formula & space group & system & theory & remark & result \\
\hline
θ-Al2O3 & C2/m & hafnium–silicon defect pair (Hf_Al–Si_Al), Cs geometry, charge q = -1 & PBEsol at r2SCAN's lattice & - & mean distance from Si to 3 O neighbours (for the defect's Si) 1.733 Å \\
B at the Σ11 (113)[1-10] symmetric tilt grain boundary in fcc Ir & - & interstitial, 2.72 solute atoms per nm² & PBEsol+SOC + Landauer transport & the same calculation in r2SCAN missed its lab check on pure metals' clean boundaries; may not be converged & specific resistance added to the clean boundary's 0.006 fΩ m²; specific resistance 0.334 fΩ m²; mean electron reflection probability 39.3 %; Landauer conductance per area 1.177 ×10¹⁵ S/m² \\
OH-terminated α-cristobalite SiO2(101) bearing 4.9 single Si–OH groups per square nanometer & - & F atom (bonded to Ga; accepting an H bond from O; one of 2 alike) of intact adsorbed GaF3, 0.61 nm⁻² coverage & PBEsol ΔSCF on r2SCAN+rVV10 geometries & not checked against measurements & core-level F 1s binding-energy shift (relative to F bonded to Ga in gaseous GaF3) -1.61 eV \\
titanium-deficient F-doped rutile TiO2 (4 O-site F and 1 Ti vacancy in 8 f.u.) & - & lowest arrangement found, stress-free, space group C2/m, the ideal rutile cell's axes a ≤ b, single domain at 0 K and fixed strain & LDA & the same calculation in r2SCAN+rVV10 missed its lab check; undoped rutile TiO2 comes out much too soft & mean static permittivity 64.6; static permittivity along a 71.9; static permittivity along b 71.9; static permittivity along c 49.9 \\
CH3CHC* → CH2CHC* + H* on the Ni/Si-terminated NiSi(010) surface (lattice parameters b < a < c) & - & - & harmonic transition-state theory on rev-vdW-DF2 & this method missed its lab check on barriers & log10 of the forward rate constant in s⁻¹ (200 °C) 4.3; log10 of the forward rate constant in s⁻¹ (300 °C) 5.7; log10 of the forward rate constant in s⁻¹ (400 °C) 6.8; log10 of the backward rate constant in s⁻¹ (300 °C, per site at unit coverages) 3.6 \\
diamond cubic Si & - & fluorine–oxygen defect pair (F_i–O_i), charge -1, atom: Si with 1 O at 1.65 Å, 1 F at 1.84 Å and 3 Si at 2.34 to 2.42 Å, 1.7 Å from the defect & HSE06 ΔSCF on r2SCAN geometries & such values missed their lab check; one k-point can split like atoms by about 0.3 eV; the frozen core may make Si's shifts 10 to 20% too large & core-level Si 2p binding-energy shift (relative to the perfect crystal) 0.40 eV \\
Ir_2 adsorbed on pristine rutile TiO2(110) & - & most stable three-dimensional or standing geometry & r2SCAN+rVV10 & depends on the slab's thickness & shortest Ir-Ir distance within the cluster 2.25 Å; shortest distance to a surface O atom 2.08 Å; net Bader charge on the cluster 0.25 e; net Hirshfeld spin moment on the cluster 2.1 μB; adhesion energy against the free cluster frozen in this shape (positive if bound) 2.52 eV \\
transformation of H2O2 plus Si2H6 into SiH3(OOH) plus SiH4 under aqueous conditions & - & pure water as a continuum only, non-dissociated solutes at 1 mol/L & DLPNO-CCSD(T)/CBS//B3LYP-D4 plus ωB97M-V/SMD solvation & checked against only a few measurements & Gibbs energy of reaction at 25 °C -61.1 kJ/mol \\
CH2OH adsorbed on Si-terminated Mo3Si(110) & - & - & rev-vdW-DF2 & - & net Bader charge on the adsorbate -0.63 e; work function change on adsorption (one adsorbate per 1.35 nm²) -0.24 eV; highest harmonic wavenumber of the adsorbate 3520 cm-1 \\
gas-phase reaction NbCl5 + NH3 → NbCl4(NH2) + HCl & - & - & ωB97M(2)//PBE0-D3(BJ) & not checked against measurements & reaction enthalpy at 298 K 16.0 kJ/mol \\
Nb & Im-3m & substitutional boron dopant & RPBE & not checked against measurements & formation energy relative to that of B's most stable site 1.42 eV \\
initially bare MgO(100), after adsorbing 8.5 HCl per nm² & - & 1.41 nm² cell & r2SCAN+rVV10 & a rebuilt layer, which a real surface needn't reach; from a provisional projection & mean ICOHP of the intact back bonds to O before the modification (surface Mg bonded to 1 Cl of the added atoms) -1.37 eV; mean ICOHP of the intact back bonds to O after the modification (surface Mg bonded to 1 Cl of the added atoms) -1.29 eV \\
wurtzite-structure Al0.67Sc0.33N with 16.7% of its cation sites occupied by Ga & - & (0001) film, 0% epitaxial strain, one Al24Sc16Ga8N48 SQS supercell, single-domain state & GGA-PBEsol & not checked against measurements & elastic constant C11 290 GPa; elastic constant C12 146 GPa; elastic constant C13 129 GPa; elastic constant C33 197 GPa; elastic constant C44 90 GPa \\
InGaZnO4 & P2/m & Zn on Ga's site next to a vacancy of O, with its cations ordered, in its lowest form at each charge & DD-r2SCAN & not checked against measurements & relaxation volume (charge +1, Fermi level at the valence band top) 4.3 Å³; relaxation volume (charge +1, Fermi level at the conduction band bottom) 8.0 Å³; slope of the formation energy with tensile biaxial strain in the (001) plane (charge +1, Fermi level at the valence band top) -80 meV/%; slope of the formation energy with tensile strain under uniaxial stress along [100] (charge +1, Fermi level at the valence band top) -47 meV/% \\
anatase TiO2 with 1 Ga for Ti and 1 Ta for Ti in 8 formula units & - & lowest arrangement found, stress-free, space group P-42m, the ideal anatase cell's axes a ≤ b, single domain at 0 K and fixed strain & LDA & the same calculation in r2SCAN+rVV10 missed its lab check & permittivity between fields of ±1 MV/cm (along b) 42.7; polarization induced by 1 MV/cm (along b) 3.69 μC/cm²; energy density stored at 1 MV/cm (along b) 1.84 J/cm³ \\
4-atom palladium nucleus on clean TiN(111) (Ti-terminated) & - & lowest-energy geometry found, no chemical reaction with the support & GGA-PBEsol & the same calculation in r2SCAN+rVV10 missed its lab check; includes a change of the slab's own moment; a larger cell may hold a lower, longer shape; the program warned about an electronic state; the slab's magnetism may be an artefact & binding energy per atom against isolated adatoms (positive if bound) 0.18 eV; energy to detach one atom as an isolated adatom 0.27 eV \\
vapor-phase ligand metathesis of MoO2Cl2 with BH3 giving MoH(O)2Cl and BH2Cl & - & - & collision-limit rate theory on PW6B95-D3(BJ)//ωB97X-D3(BJ) & not checked against measurements; no saddle was found, and the real rate may be far lower; a second search found a slower path, over a saddle & log10 of an upper bound on the rate constant in cm³ molecule⁻¹ s⁻¹ (100 °C, high-pressure limit) -12.2; log10 of an upper bound on the rate constant in cm³ molecule⁻¹ s⁻¹ (200 °C, high-pressure limit) -11.3; log10 of an upper bound on the rate constant in cm³ molecule⁻¹ s⁻¹ (300 °C, high-pressure limit) -10.8; log10 of an upper bound on the rate constant in cm³ molecule⁻¹ s⁻¹ (400 °C, high-pressure limit) -10.4 \\
gaseous Mg(OH)(OtBu) & - & name: (tert-butoxo)(hydroxo)magnesium & ωB97M-V//ωB97X-D3(BJ) & - & Mg 3s share of the extra electron's orbital in the relaxed anion 59 %; O 2p share of the extra electron's orbital in the relaxed anion 6 %; share of the extra electron's orbital in the relaxed anion that lies outside the free atoms' occupied shells 32 %; root-mean-square radius of the extra electron's orbital in the relaxed anion 2.6 Å \\
N2 adsorbed on fluorinated monoclinic HfO2(001) with 7.6 bridging F per nm² & - & adsorbed as the whole molecule, 0.95 per square nanometre & RPBE-D3//r2SCAN+rVV10 & not checked against measurements; one of several forms of this termination; the surface is metastable, as it has a lower form & adsorption energy (negative if bound) -0.23 eV \\
perovskite phase of BaSnO3 & - & (001) thin film, -1% in-plane biaxial strain, P4/mmm, pseudocubic setting with a ≤ b, single domain, clamped cell, 0 K & r2SCAN+rVV10 with PBEsol's Born charges and ε∞ & not checked against measurements; functionals give different space groups & mean static permittivity 17.7; static permittivity normal to the film 19.3; static permittivity along a 16.9; static permittivity along b 16.9; static permittivity along c 19.3 \\
Se + Ir system (two neutral atoms in free space) & - & collision treated classically, repulsive wall only, lowest state found, as a function of relative translational energy & scalar-relativistic CCSD(T) & not checked against measurements & momentum-transfer cross section (at 100 eV) 4.74 Å²; momentum-transfer cross section (at 300 eV) 3.15 Å²; momentum-transfer cross section (at 1000 eV) 1.78 Å²; momentum-transfer cross section (at 3000 eV) 0.990 Å² \\
W & Im-3m & iodine diffusing interstitially & RPBE on rescaled r2SCAN geometries & not checked against measurements; the small cell strains the interstitial, raising its energy; the small cell strains the saddle, raising its energy & migration barrier for diffusion in three dimensions (without zero-point energy) 0.40 eV; migration barrier for diffusion in three dimensions (with zero-point energy from r2SCAN) 0.39 eV \\
MoSi2 & I4/mmm & Fe substituting for Mo at the (110) stacking fault, R = 1/4[1-11] & r²SCAN & - & Bader charge of Fe (on the site nearest the fault plane) 0.04 e; distance from Fe to its nearest atom (on the site nearest the fault plane) 2.522 Å; Bader charge of Fe (far from the fault) 0.09 e; distance from Fe to its nearest atom (far from the fault) 2.562 Å; relaxation volume (far from the fault) -3.5 Å³ \\
loss of O⁻ from SbO2Br on gas-phase electron attachment to leave neutral SbOBr & - & - & r2SCAN-D4//ωB97X-D3(BJ) & not checked against measurements & thermochemical threshold energy at 0 K 0.90 eV \\